Calculated properties

crystal & space group & theory & result & expt. \\
\hline
GeMoO$_6$Ti & P-31c & r²SCAN+U & conduction-band density-of-states effective mass 5.5 m₀; effective density of states in the conduction band at 300 K 3.2e+20 per cm³; gap to the next-higher conduction band in the same spin channel 0.00 eV; hole effective mass 2.6 m₀; hole density-of-states effective mass 4.1 m₀; effective density of states for holes at T = 300 K 2.1e+20 per cm³ & - \\
cesium calcium magnesium phosphide (Cs$_2$CaMgP$_2$) & P-4m2 & r²SCAN+rVV10 & conduction-band density-of-states effective mass 0.45 m₀; effective density of states in the conduction band at 300 K 7.6e+18 per cm³; energy separation between the two lowest conduction bands 0.63 eV; hole effective mass 2.9 m₀; hole density-of-states effective mass 6.9 m₀; effective density of states for holes at T = 300 K 4.6e+20 per cm³ & - \\
GeNaO$_4$Sm & Pnma & DFT-r2SCAN & conduction-band density-of-states effective mass 0.45 m₀; effective density of states in the conduction band at 300 K 7.6e+18 per cm³; energy separation between the two lowest conduction bands 1.22 eV; hole effective mass 3.3 m₀; hole density-of-states effective mass 6.4 m₀; effective density of states for holes at T = 300 K 4.1e+20 per cm³ & - \\
silver rhodium fluoride (Ag$_2$RhF$_5$) & Cmcm & DFT-r2SCAN & conduction-band density-of-states effective mass 1.6 m₀; effective density of states in the conduction band at 300 K 5.1e+19 per cm³; energy separation between the two lowest conduction bands 0.00 eV; hole effective mass 7.0 m₀; hole density-of-states effective mass 21 m₀; effective density of states for holes at T = 300 K 2.4e+21 per cm³ & - \\
lanthanum manganese nitride (LaMnN$_3$) & P-1 & DFT-r2SCAN & conduction-band density-of-states effective mass 1.6 m₀; effective density of states in the conduction band at 300 K 4.9e+19 per cm³; gap to the next-higher conduction band in the same spin channel 0.55 eV; hole effective mass 2.0 m₀; hole density-of-states effective mass 5.3 m₀; effective density of states for holes at T = 300 K 3e+20 per cm³ & - \\
ordered CdTe$_{0.5}$Se$_{0.5}$ & I-42d & r²SCAN+rVV10 & conduction-band density-of-states effective mass 0.093 m₀; effective density of states in the conduction band at 300 K 7.2e+17 per cm³; energy separation between the two lowest conduction bands 1.92 eV; hole effective mass 0.68 m₀; hole density-of-states effective mass 1.0 m₀; effective density of states for holes at T = 300 K 2.6e+19 per cm³ & - \\
C$_6$H$_4$N$_2$O$_7$U & P2$_1$2$_1$2$_1$ & r²SCAN+rVV10 & conduction-band density-of-states effective mass 36 m₀; effective density of states in the conduction band at 300 K 5.4e+21 per cm³; energy separation between the two lowest conduction bands 0.00 eV; hole effective mass 11 m₀; hole density-of-states effective mass 12 m₀; effective density of states for holes at T = 300 K 1e+21 per cm³ & - \\
lanthanum silver chloride (LaAg$_5$Cl$_8$) & I-4 & DFT-r2SCAN & conduction-band density-of-states effective mass 0.36 m₀; effective density of states in the conduction band at 300 K 5.3e+18 per cm³; energy separation between the two lowest conduction bands 0.66 eV; hole effective mass 2.1 m₀; hole density-of-states effective mass 4.2 m₀; effective density of states for holes at T = 300 K 2.2e+20 per cm³ & - \\
silver mercury aluminum selenide (AgHg$_2$AlSe$_4$) & I-42m & r²SCAN+rVV10 & conduction-band density-of-states effective mass 0.064 m₀; effective density of states in the conduction band at 300 K 4.1e+17 per cm³; energy separation between the two lowest conduction bands 2.81 eV; hole effective mass 1.1 m₀; hole density-of-states effective mass 3.8 m₀; effective density of states for holes at T = 300 K 1.8e+20 per cm³ & - \\
ordered Sn$_{0.125}$Ge$_{0.875}$Te & R3m & r²SCAN+rVV10 & conduction-band density-of-states effective mass 0.48 m₀; effective density of states in the conduction band at 300 K 8.3e+18 per cm³; energy separation between the two lowest conduction bands 0.00 eV; hole effective mass 0.11 m₀; hole density-of-states effective mass 0.11 m₀; effective density of states for holes at T = 300 K 9.2e+17 per cm³ & - \\
Sr2InIrO6 & C2/m & DFT-r2SCAN & conduction-band density-of-states effective mass 6.6 m₀; effective density of states in the conduction band at 300 K 4.2e+20 per cm³; gap to the next-higher conduction band in the same spin channel 0.00 eV; hole effective mass 5.0 m₀; hole density-of-states effective mass 5.6 m₀; effective density of states for holes at T = 300 K 3.3e+20 per cm³ & - \\
AlO$_{12}$P$_2$STa & Cc & DFT-r2SCAN & conduction-band density-of-states effective mass 5.0 m₀; effective density of states in the conduction band at 300 K 2.8e+20 per cm³; energy separation between the two lowest conduction bands 0.09 eV; hole effective mass 4.0 m₀; hole density-of-states effective mass 6.6 m₀; effective density of states for holes at T = 300 K 4.2e+20 per cm³ & - \\
potassium radium bromide (K$_6$RaBr$_8$) & Fm-3m & r²SCAN+rVV10 & conduction-band density-of-states effective mass 0.39 m₀; effective density of states in the conduction band at 300 K 6e+18 per cm³; energy separation between the two lowest conduction bands 0.78 eV; hole effective mass 6.7 m₀; hole density-of-states effective mass 19 m₀; effective density of states for holes at T = 300 K 2.1e+21 per cm³ & - \\
Br$_2$Cl$_2$HgK$_2$ & Pbam & r²SCAN+rVV10 & conduction-band density-of-states effective mass 0.49 m₀; effective density of states in the conduction band at 300 K 8.7e+18 per cm³; energy separation between the two lowest conduction bands 0.55 eV; hole effective mass 3.1 m₀; hole density-of-states effective mass 9.3 m₀; effective density of states for holes at T = 300 K 7.2e+20 per cm³ & - \\
barium bismuth oxide (Ba$_5$Bi$_5$O$_{13}$) & C2 & DFT-r2SCAN & conduction-band density-of-states effective mass 1.2 m₀; effective density of states in the conduction band at 300 K 3.3e+19 per cm³; energy separation between the two lowest conduction bands 0.21 eV; hole effective mass 0.54 m₀; hole density-of-states effective mass 0.57 m₀; effective density of states for holes at T = 300 K 1.1e+19 per cm³ & - \\
thallium silver chromium chloride (Tl$_2$AgCrCl$_6$) & C2/m & r²SCAN+U+rVV10 & conduction-band density-of-states effective mass 1.7 m₀; effective density of states in the conduction band at 300 K 5.7e+19 per cm³; gap to the next-higher conduction band in the same spin channel 0.45 eV; hole effective mass 1.6 m₀; hole density-of-states effective mass 3.4 m₀; effective density of states for holes at T = 300 K 1.6e+20 per cm³ & - \\
gamma-GaSe & R3m & r²SCAN+rVV10 & conduction-band density-of-states effective mass 0.33 m₀; effective density of states in the conduction band at 300 K 4.9e+18 per cm³; energy separation between the two lowest conduction bands 0.56 eV; hole effective mass 0.37 m₀; hole density-of-states effective mass 0.72 m₀; effective density of states for holes at T = 300 K 1.5e+19 per cm³ & GaSe (phase not stated): hole mass 0.5 m_e (density-of-states, approximate value, p-type, Hall constant) \\
francium nickel aluminum fluoride (FrNiAlF$_6$) & Imma & r²SCAN+U & conduction-band density-of-states effective mass 34 m₀; effective density of states in the conduction band at 300 K 4.9e+21 per cm³; gap to the next-higher conduction band in the same spin channel 0.13 eV; hole effective mass 5.3 m₀; hole density-of-states effective mass 9.2 m₀; effective density of states for holes at T = 300 K 7e+20 per cm³ & - \\
GdO$_6$SbTi & P312 & DFT-r2SCAN & conduction-band density-of-states effective mass 1.2 m₀; effective density of states in the conduction band at 300 K 3.4e+19 per cm³; gap to the next-higher conduction band in the same spin channel 0.60 eV; energy separation to the opposite-spin conduction band minimum 0.00 eV; hole effective mass 4.0 m₀; hole density-of-states effective mass 7.8 m₀ & - \\
Sr2CrO3Br & P4/nmm & r²SCAN+U+rVV10 & conduction-band density-of-states effective mass 3.8 m₀; effective density of states in the conduction band at 300 K 1.8e+20 per cm³; gap to the next-higher conduction band in the same spin channel 0.01 eV; hole effective mass 3.7 m₀; hole density-of-states effective mass 6.6 m₀; effective density of states for holes at T = 300 K 4.2e+20 per cm³ & - \\
zinc rhodium fluoride (Zn$_2$RhF$_8$) & C2/m & DFT-r2SCAN & conduction-band density-of-states effective mass 8.3 m₀; effective density of states in the conduction band at 300 K 6e+20 per cm³; gap to the next-higher conduction band in the same spin channel 2.18 eV; energy separation to the opposite-spin conduction band minimum 1.86 eV; hole effective mass 10 m₀; hole density-of-states effective mass 5.2 m₀ & - \\
rubidium plutonium fluoride (Rb$_3$PuF$_6$) & P2$_1$/c & DFT-r2SCAN & conduction-band density-of-states effective mass 26 m₀; effective density of states in the conduction band at 300 K 3.2e+21 per cm³; gap to the next-higher conduction band in the same spin channel 0.00 eV; energy separation to the opposite-spin conduction band minimum 0.44 eV; hole density-of-states effective mass 27 m₀; effective density of states for holes at T = 300 K 3.6e+21 per cm³ & - \\
GeK$_2$O$_6$Te & R3 & DFT-r2SCAN & conduction-band density-of-states effective mass 0.53 m₀; effective density of states in the conduction band at 300 K 9.7e+18 per cm³; energy separation between the two lowest conduction bands 2.92 eV; hole effective mass 9.9 m₀; hole density-of-states effective mass 25 m₀; effective density of states for holes at T = 300 K 3.2e+21 per cm³ & - \\
UCu$_2$Sr$_2$S$_5$ & C2/m, No. 12 & DFT-r2SCAN & conduction-band density-of-states effective mass 4.8 m₀; effective density of states in the conduction band at 300 K 2.6e+20 per cm³; gap to the next-higher conduction band in the same spin channel 0.02 eV; energy separation to the opposite-spin conduction band minimum 0.41 eV; hole effective mass 4.4 m₀; hole density-of-states effective mass 5.8 m₀ & - \\